First-principles data

When a slab cut parallel to the (001) plane of MgRuO4 (~8 Å slab cut parallel to the {101} planes of the tetragonal parent structure) is calculated with LDA, the theoretical band gap is 0.00 eV.